Calculated properties

| formula | space group | system | theory | remark | result | measured |
|---|---|---|---|---|---|---|
| β-cristobalite SiO2 | I-42d, tetragonal | - | PBEsol+D3(BJ) | - | bulk modulus K 24 GPa | SiO2 (amorphous, fused quartz): bulk modulus = 36.4 GPa (ultrasonic) |
| intermetallic Ba2Li6In | P-3m1, trigonal | - | r2SCAN+D3(BJ)-ATM | - | volume per atom 28.5 Å3/atom | - |
| Cd3Mg3S2Se4 | P3m1 | -2% uniaxial strain along [11-20] | CAM-B3LYP | - | calculated minimum vertical band gap 4.808 eV | - |
| CdI2-type NiO2 | - | +3% uniaxial strain along [0001] | mTASK | - | electron effective mass m* 1.15 m0 | - |
| La3Se2S | Immm, orthorhombic | - | r²SCAN | - | calculated band gap 0.00 eV | - |
| palladium lead phosphide Pd7PbP2 | I4/mmm, tetragonal | +2.4% biaxial strain in the (001) plane | HSE | - | calculated band gap 0.00 eV | - |
| B2Sb3N4P | I-4m2, tetragonal | - | r²SCAN | - | calculated band gap 0.00 eV | - |
| vanadium gallium oxide VGaO3 | R3c, rhombohedral | - | MACE-MPA-0 (machine-learned potential) | - | Hill shear modulus 67.91 GPa; Hill Young's modulus EH 182.1 GPa; stiffness matrix element C11 328.1 GPa; stiffness matrix element C12 176.8 GPa; stiffness matrix element C13 126.2 GPa; stiffness matrix element C33 239.8 GPa | - |
| BiSb3SeTe5 | - | sheet, +4% uniaxial strain in its plane, at right angles to a shortest lattice vector, other dimensions held | GGA-PBEsol | doubtful | ionisation energy 5.03 eV | - |
| Ca3HfTiO7 | I4mm | at 8 GPa | LAK | - | orientationally averaged effective hole mass (harmonic average) 1.342 m0 | - |
| L12 Rh3V | - | -0.8% biaxial strain in the (001) plane | HSE | - | mean carrier speed at the Fermi energy 7.396 10⁵ m/s | - |
| V2IrNi2Si4 | P3m1 | - | DFT-LDA | - | net magnetization 0.12 μB per atom | - |
| cadmium lanthanum sulfide CdLa5S8 | I-4, tetragonal | - | PET-OMat-S (machine-learned potential) | - | lowest zone-center optical phonon frequency (negative if imaginary) 40.16 cm⁻¹ | - |
| tantalum niobium phosphide TaNb2P3 | Immm, orthorhombic | at 3 GPa | SCAN | - | mean density of states in a window of roughly ±0.2 eV centred on EF 0.608 states/eV per atom | - |
| manganese chromium tin oxide MnCr2SnO6 | R3, rhombohedral | - | SCAN0 | - | calculated band gap 4.38 eV | - |
| intermetallic FeCo5Ga2 | I4/mmm, tetragonal | +2% uniaxial strain along [100] | SevenNet-0 (machine-learned potential) | - | strain energy 2.553 meV/atom; σ (uniaxial, tension positive) 3.517 GPa | - |
| wurtzite-stannite Cu2MgSiSe4 | - | +1.5% biaxial strain in the (010) plane | MACE-MPA-0 (machine-learned potential) | - | strain energy 2.561 meV/atom; average in-plane stress (tensile positive) 1.212 GPa | - |
| BaGe3Te4 | Pm, monoclinic | - | revTPSS | - | calculated band gap 0.62 eV | - |
| magnesium lead sulfide MgPbS2 | Pmc2_1, orthorhombic | - | HSE06+BSE | - | exciton binding energy (lowest direct state) 0.502 eV; optical gap (lowest bright exciton) 2.670 eV; BSE refractive index at 589 nm 2.738 | - |
| hafnium titanium vanadium nitride HfTi2V2N5 | R3m, rhombohedral | - | SevenNet-l3i5 (machine-learned potential) | - | Hill shear modulus 97.83 GPa; Hill Young's modulus EH 263.3 GPa; stiffness matrix element C11 399.0 GPa; stiffness matrix element C12 216.7 GPa; stiffness matrix element C13 229.7 GPa; stiffness matrix element C33 415.4 GPa | - |
| La2SeH4 | R-3m, rhombohedral | - | MACE-MPA-0 (machine-learned potential) | - | ΔEf -1.06 eV atom⁻¹ | - |
| RbAuF6 | R-3 | +0.5% biaxial strain in the (0001) plane | DD-RSH-CAM | - | calculated minimum vertical band gap 8.605 eV | - |
| C7H9NO2Se | P1, triclinic | - | HSE06+D3 | - | longest center-to-vertex distance in the N coordination polyhedron 1.026 Å | - |
| intermetallic ZrAu7 | Fm-3m, cubic | - | PET-OMat-S (machine-learned potential) | - | bulk modulus K 149 GPa | - |
| iron palladium manganese nitride FePdMn2N | P4/mmm, tetragonal | - | DFT-LDA | doubtful | ΔEf -0.27 eV atom⁻¹ | - |
| ordered MgS0.25Se0.75 | Amm2, orthorhombic | +3.6% biaxial strain in the (001) plane | GGA-PBEsol | - | electron effective mass m* 0.20 m0 | - |
| potassium indium bromide K3In2Br5 | I4/mmm, tetragonal | -3.6% biaxial strain in the (100) plane | evGW@r2SCAN | - | calculated minimum vertical band gap 3.220 eV | - |
| η-Sn4Au | Ccce, orthorhombic | - | MS-B86bl | - | mean density of states in a window of roughly ±0.2 eV centred on EF 0.431 states/eV per atom | - |
| 1T-SnS2 | - | - | r2SCAN+D3(BJ) | - | orientationally averaged effective hole mass (harmonic average) 1.093 m0 | - |
| zirconium niobium iodide ZrNbI6 | P-31m, trigonal | on the lattice of ZrVI6 | rev-vdW-DF2 | doubtful: a missing or small moment may come from starting with too little spin, or none | mean density of states in a window of roughly ±0.2 eV centred on EF 1.094 states/eV per atom | - |
| intermetallic PtIn4 | Im-3m, cubic | - | r²SCAN | - | volume per atom 25.1 Å3/atom | - |
| lutetium selenide LuSe5 | Cmcm, orthorhombic | at 3 GPa | vdW-DF-C09 | - | mean density of states in a window of roughly ±0.4 eV centred on EF 0.454 states/eV per atom | - |